Calculated properties

MgGeN$_{2}$ (P3m1, No. 156), -2.25% (0001) biaxial strain | PBEsol | volume per atom: 11.6 Å³ per atom